Calculated properties

HfTi₂CN₂ (I4/mmm, No. 139), (110) face, slab thickness = 4.4 Å
functional: DFT (r2SCAN)
electronic DOS in a window of about ±0.2 eV centered on the Fermi energy: 0.466 states/eV per atom

intermetallic PdAuSn₈ (C222, No. 21), (010) face, slab thickness = 5.9 Å
functional: DFT (PBE)
remark: doubtful
electronic DOS in a window of about ±0.2 eV centered on the Fermi energy: 0.201 states/eV per atom

ZrPtSi₂ (zirconium platinum silicide) (Pmn2₁, No. 31), (100) face, slab thickness = 6.1 Å
functional: DFT (PBE)
electronic DOS in a window of about ±0.2 eV centered on the Fermi energy: 0.507 states/eV per atom

TiSSe (P3m1), sheet, 5 layers
functional: PBE+D3(BJ)
electronic DOS in a window of about ±0.2 eV centered on the Fermi energy: 0.247 states/eV per atom

AgAl4 (C2/m), (100) surface, 4.1 Å film
functional: DFT (PBEsol)
electronic DOS in a window of about ±0.2 eV centered on the Fermi energy: 0.407 states/eV per atom

rhombohedral bismuth, (112̄0) face, slab thickness = 13.7 Å
functional: PBE+D3(BJ)
electronic DOS in a window of about ±0.2 eV centered on the Fermi energy: 0.312 states/eV per atom

intermetallic Pt₃Au (Pm3̄m, No. 221), (111) face, slab thickness = 6.9 Å
functional: DFT (PBEsol)
remark: doubtful
electronic DOS in a window of about ±0.2 eV centered on the Fermi energy: 1.396 states/eV per atom

L10 NiCo, (110) face, slab thickness = 5.1 Å
functional: DFT (r2SCAN)
electronic DOS in a window of about ±0.2 eV centered on the Fermi energy: 0.923 states/eV per atom
spin polarization around the Fermi energy: -70.44 %
max. atomic spin moment ms: 2.073 μ_B